First-principles data

W substitution for Ru at the coincidence-lattice interface between RuAl(110) and O-terminated α-quartz SiO2(0001), solute occupying the most compressed Ru site, one per 1.26 nm², surface cells matched 10:6, rotated by 0°, SiO2 strained 1.1% and -1%; DFT-r2SCAN (remark: not checked against measurements; an idealized interface, with no sites tried inside the SiO2; the partner has distorted; may not be fully relaxed; the host has moments that may be an artifact; the interface was relaxed in a higher electronic state); ΔE_seg from a substitutional site in bulk RuAl (negative = attractive): -0.28 eV